HSE06@PBE run on CdPb3O4, sheet, +1.6% biaxial strain in its plane finished: calculated smallest direct gap = 2.616 eV
r2SCAN run on CaCdMg2Se4 (Cm, monoclinic), at the lattice parameters of Mg2CdCaS4 finished: calculated smallest direct gap = 2.502 eV
HSE06@PBE run on Mo3S7SeW (P3m1, trigonal), under uniaxial strain of -4.5% in the [1-100] direction finished: calculated smallest direct gap = 1.965 eV
PBE0 run on wurtzite AlP (P63mc), -2% uniaxial strain along [1-100] finished: calculated smallest direct gap = 3.973 eV [lab value: unstrained AlP (F-43m): smallest direct gap = 3.56 eV (300 K)]